{"compound": "CuGdO8W2", "space_group": "P-1, triclinic", "method": "DFT (r2SCAN)", "occupation n_5d per W atom": 3.1, "W 5d-band center vs. VBM (occupied states) [eV]": -6.17, "occupation n_2p per O atom": 4.8, "O 2p-band center vs. VBM (occupied states) [eV]": -4.58}
{"compound": "CsI6LaMg", "space_group": "P312, trigonal", "method": "r2SCAN+rVV10", "occupation n_5p per Cs atom": 6.0, "Cs 5p-band center vs. VBM (occupied states) [eV]": -6.98, "occupation n_5d per La atom": 1.7, "occupation n_4f per La atom": 0.2, "La 4f-band center vs. VBM (occupied states) [eV]": -0.50, "occupation n_5p per I atom": 5.5}
{"compound": "InLaSe4Sr2", "space_group": "P2/m, monoclinic", "method": "r2SCAN+rVV10", "electron density-of-states effective mass [mₑ]": 0.77, "effective density of states in the conduction band at 300 K [per cm³]": 1.7e+19, "energy of the next conduction band above the lowest one [eV]": 1.23, "hole effective mass mp* [mₑ]": 0.45, "m*_DOS,h [mₑ]": 0.48, "effective density of states for holes at T = 300 K [per cm³]": 8.4e+18}
{"compound": "CuZnZr", "space_group": "P63/mmc, hexagonal", "method": "DFT (r2SCAN)", "imaginary part of the interband dielectric function at 3 eV": 11, "imaginary part of the interband dielectric function at 5 eV": 8.2}
{"compound": "Gd4UN5", "space_group": "I4/m", "method": "DFT (r2SCAN)", "DOS at the Fermi level (SOC included) [per eV per atom]": 0.30}
{"compound": "AuCuRhY", "space_group": "Pmmm, orthorhombic", "method": "DFT (r2SCAN)", "Y-4d N(EF) per eV per Y atom": 0.093, "Rh-4d N(EF) per eV per Rh atom": 0.058, "Cu-3d N(EF) per eV per Cu atom": 0.033, "Au-5d N(EF) per eV per Au atom": 0.019}
{"compound": "LaY2Cu4Ge4", "space_group": "Immm", "method": "DFT (r2SCAN)", "copper electric field gradient (Vzz) [×10²¹ V/m²]": -1.41, "copper electric field gradient (EFG) asymmetry parameter": 0.71, "absolute value of eQV_zz/h at the copper nucleus [MHz]": 7.48, "Cu NQR frequency ν_NQR (highest line) [MHz]": 4.04}
{"compound": "AcGeO6Sb", "space_group": "P-31c, trigonal", "method": "DFT (r2SCAN)", "me* in the ab plane [mₑ]": 0.39, "effective mass of electrons along the crystallographic c axis [mₑ]": 0.46}
{"compound": "RbCuMgF6", "space_group": "Imma", "method": "DFT (r2SCAN)", "nearest-neighbour bond length d(Cu–F) [Å]": 1.87, "nearest-neighbour bond length d(Mg–F) [Å]": 1.93, "nearest-neighbour bond length d(Rb–F) [Å]": 2.92}
{"compound": "C5Rh3Sr4", "space_group": "C2/m, monoclinic", "method": "DFT (r2SCAN)", "Sr-4d N(EF) per eV per Sr atom": 0.18, "Rh-4d N(EF) per eV per Rh atom": 0.36, "C-2p N(EF) per eV per C atom": 0.14}
{"compound": "MgAlCrS4", "space_group": "Imma", "method": "DFT (r2SCAN)", "Néel temperature TN [K]": 54, "mean-field ordering temperature [K]": 111, "Weiss constant θ [K]": 59, "bandwidth of spin-wave excitations [meV]": 39, "largest spin-wave velocity [km/s]": 4.1, "minimum spin-wave velocity [km/s]": 1.8}
{"compound": "La4SbP2O", "space_group": "Cmcm", "method": "r2SCAN+rVV10", "imaginary part of the interband dielectric function at 3 eV": 8.8, "imaginary part of the interband dielectric function at 5 eV": 6.0}
{"compound": "CrCuS3Sr", "space_group": "Cmcm, orthorhombic", "method": "DFT (r2SCAN)", "effective density of states for holes at T = 300 K [per cm³]": 2.4e+19, "energy separation to the next valence band of the same spin [eV]": 0.12, "absolute VBM↑–VBM↓ separation [eV]": 0.03}
{"compound": "Ba2GaIr", "space_group": "R3m, rhombohedral", "method": "r2SCAN+rVV10", "lightness (L*)": 73, "a* value": -3, "colour coordinate b*": -1, "C*ab": 3}
{"compound": "La6PuO12", "space_group": "R-3", "method": "r2SCAN shifted to the HSE06 gap", "long-wavelength refractive index": 2.02, "ion-clamped dielectric constant": 4.07, "real refractive index (589 nm)": 2.07, "double refraction at long wavelengths": 0.050, "optical anisotropy Δn (589 nm)": 0.057, "V-number": 26}
{"compound": "CoPd2Se4", "space_group": "C2/m, monoclinic", "method": "DFT (r2SCAN)", "V/N [A^3/atom]": 18.3}
{"compound": "NH4Co(HCO2)Cl2", "space_group": "C2/c, monoclinic", "method": "r2SCAN+U+rVV10", "conduction-band effective mass [mₑ]": 27.00}
{"compound": "Cs2NbNiS4", "space_group": "Fddd, orthorhombic", "method": "r2SCAN+rVV10", "largest sphere-integrated spin magnetic moment [μ_B]": 0.82}
{"compound": "MnNiO6Ti2", "space_group": "R3, rhombohedral", "method": "r2SCAN+U", "elastic constant C15 [GPa]": 6.5}
{"compound": "LiTaFeGe", "space_group": "F-43m", "method": "DFT (r2SCAN)", "ΔE_hull [meV atom⁻¹]": 138, "energy of cohesion [eV/atom]": 4.70, "mass per unit volume [g/cm3]": 10.47, "formation energy with SOC [eV/atom]": -0.177}
{"compound": "PbBiO2At", "space_group": "I4mm", "method": "DFT (r2SCAN)", "oxygen electric field gradient (Vzz) [×10²¹ V/m²]": 4.62, "oxygen electric field gradient (EFG) asymmetry parameter": 0.41, "absolute value of eQV_zz/h at the oxygen nucleus [MHz]": 2.86, "O NQR frequency ν_NQR (highest line) [MHz]": 0.831, "astatine electric field gradient (Vzz) [×10²¹ V/m²]": 25.4, "astatine electric field gradient (EFG) asymmetry parameter": 0.00}
{"compound": "half-doped LSMO", "space_group": "I-42m, tetragonal", "method": "hybrid DFT (HSE06)", "largest unsigned sphere-projected magnetic moment among manganese sites [μ_B]": 3.12}
{"compound": "ClCsK2Te", "space_group": "Cmcm, orthorhombic", "method": "r2SCAN+rVV10", "occupation n_5p per Cs atom": 6.0, "Cs 5p-band center vs. VBM (occupied states) [eV]": -8.82, "occupation n_3p per K atom": 6.0, "K 3p-band center vs. VBM (occupied states) [eV]": -13.73, "occupation n_5s per Te atom": 1.8, "Te 5s-band center vs. VBM (occupied states) [eV]": -8.98}
{"compound": "Ag3AlZn12", "space_group": "P4/mmm, tetragonal", "method": "DFT (r2SCAN)", "formation energy [eV/atom]": 0.02}